CuH (P63mc), (10-10) surface, 12.2 Å film
functional: PBEsol
distance between the top and bottom atomic planes of the slab: 10.99 Å
closest atom–atom distance: 1.650 Å

HCdOCl (P6_3mc, no. 186), (11-20) face, 3.7 Å thick film
functional: r2SCAN
distance between the top and bottom atomic planes of the slab: 2.300 Å
closest atom–atom distance: 0.963 Å

RbLi2H3 (P-3m1, no. 164), (11-20) face, 8.3 Å thick film
functional: PBE
remark: doubtful: the cells may differ in a second way, such as a distortion that only some of them made, so their differences needn't come from the stated change
distance between the top and bottom atomic planes of the slab: 10.47 Å
closest atom–atom distance: 1.878 Å

CsKMnH6 (F-43m, no. 216), (110) face, 9.0 Å thick film
functional: PBEsol
distance between the top and bottom atomic planes of the slab: 7.928 Å
closest atom–atom distance: 1.635 Å

alpha-HGaO2, (010) face, 7.4 Å thick film
functional: PBEsol
distance between the top and bottom atomic planes of the slab: 6.401 Å
closest atom–atom distance: 1.018 Å

HInO2 (Pmn2_1, no. 31), (100) face, 8.3 Å thick film
functional: r2SCAN
distance between the top and bottom atomic planes of the slab: 6.905 Å
closest atom–atom distance: 1.016 Å

Li3Ga2 (R-3m, no. 166), (0001) face, 4.6 Å thick film
functional: r2SCAN
distance between the top and bottom atomic planes of the slab: 3.961 Å

AgHF2 (silver bifluoride) (R-3m, no. 166), (11-20) face, 7.4 Å thick film
functional: PBEsol
distance between the top and bottom atomic planes of the slab: 5.535 Å
closest atom–atom distance: 1.142 Å

Li4NH (I41/a), (110) surface, 5.1 Å film
functional: r2SCAN
distance between the top and bottom atomic planes of the slab: 4.241 Å
closest atom–atom distance: 1.852 Å

tellurium-I, (0001) face, 7.9 Å thick film
functional: PBEsol
distance between the top and bottom atomic planes of the slab: 5.592 Å
closest atom–atom distance: 2.901 Å

CsKH2F4 (I422), (100) surface, 5.9 Å film
functional: PBEsol
distance between the top and bottom atomic planes of the slab: 4.105 Å

beta-SbO2 (C2/c), (001) surface, 9.1 Å film
functional: PBEsol
distance between the top and bottom atomic planes of the slab: 8.217 Å

fluorite-type lanthanum dihydride (Fm-3m, no. 225), (110) face, 4.0 Å thick film
functional: PBEsol
distance between the top and bottom atomic planes of the slab: 1.970 Å
closest atom–atom distance: 2.289 Å

β-nickel hydride, (001) face, 7.3 Å thick film
functional: PBEsol
distance between the top and bottom atomic planes of the slab: 5.857 Å
closest atom–atom distance: 1.764 Å

LaH3 (Fm-3m), (110) surface, 7.8 Å film
functional: PBEsol
distance between the top and bottom atomic planes of the slab: 6.257 Å
closest atom–atom distance: 2.255 Å

Rb4HCl3 (P4/mmm, no. 123), (110) face, 12.9 Å thick film
functional: PBEsol
distance between the top and bottom atomic planes of the slab: 9.825 Å
closest atom–atom distance: 2.911 Å

tetragonal potassium bifluoride, (100) face, 8.4 Å thick film
functional: r2SCAN
distance between the top and bottom atomic planes of the slab: 7.065 Å
closest atom–atom distance: 1.068 Å

MgZnHF3 (Cmcm, no. 63), (110) face, 13.5 Å thick film
functional: PBEsol
distance between the top and bottom atomic planes of the slab: 12.18 Å
closest atom–atom distance: 1.525 Å

CsRbH2 (R-3m), (11-20) surface, 8.8 Å film
functional: PBE
distance between the top and bottom atomic planes of the slab: 6.764 Å
closest atom–atom distance: 2.831 Å

Hg (P63/mmc), (11-20) surface, 11.4 Å film
functional: PBEsol
distance between the top and bottom atomic planes of the slab: 9.595 Å
closest atom–atom distance: 3.086 Å

SrMg2FeH8 (P-3m1, no. 164), (10-10) face, 11.7 Å thick film
functional: PBE
remark: doubtful
distance between the top and bottom atomic planes of the slab: 10.41 Å
closest atom–atom distance: 1.569 Å

LiCoAs (P4/nmm), (001) surface, 12.1 Å film
functional: PBEsol
remark: doubtful
distance between the top and bottom atomic planes of the slab: 9.948 Å

LaNiSnH2 (P6_3/mmc, no. 194), (11-20) face, 4.4 Å thick film
functional: PBE
distance between the top and bottom atomic planes of the slab: 2.937 Å
closest atom–atom distance: 1.590 Å

SrCdSnH2 (P3m1), (11-20) surface, 7.1 Å film
functional: PBEsol
distance between the top and bottom atomic planes of the slab: 6.377 Å
closest atom–atom distance: 1.813 Å

B1 sodium hydride, (001) face, 12.0 Å thick film
functional: PBEsol
distance between the top and bottom atomic planes of the slab: 9.599 Å
closest atom–atom distance: 2.382 Å

rutile molybdenum dioxide, (001) face, 6.4 Å thick film
functional: PBE
distance between the top and bottom atomic planes of the slab: 4.664 Å

NaLiH4N2 (Fdd2), (010) surface, 8.4 Å film
functional: PBEsol
distance between the top and bottom atomic planes of the slab: 8.613 Å
closest atom–atom distance: 1.031 Å

KH2N (P4_2/ncm, no. 138), (100) face, 12.4 Å thick film
functional: r2SCAN
distance between the top and bottom atomic planes of the slab: 12.81 Å
closest atom–atom distance: 1.027 Å

NiHI (P6_3/mmc, no. 194), (11-20) face, 8.8 Å thick film
functional: PBE
distance between the top and bottom atomic planes of the slab: 7.330 Å
closest atom–atom distance: 1.625 Å

phenacite-type germanium nitride, (0001) face, 7.7 Å thick film
functional: PBEsol
distance between the top and bottom atomic planes of the slab: 6.851 Å

ε-titanium hydride (I4/mmm, no. 139), (101) face, 10.2 Å thick film
functional: PBE
distance between the top and bottom atomic planes of the slab: 9.329 Å
closest atom–atom distance: 1.881 Å

Mn2FeSn (Ama2, no. 40), (100) face, 6.3 Å thick film
functional: PBEsol
distance between the top and bottom atomic planes of the slab: 4.889 Å